Simulation summary

compound	symmetry	functional	mean atomic volume [Å^3/atom]
cubic Li₂SbZn	No. 216	r2SCAN	19
tetragonal AcGaIrSn₂	No. 107	r2SCAN	24
tetragonal AlZn₂Zr	No. 123	r2SCAN	17
monoclinic Ge₂O₆Si	No. 5	r2SCAN	13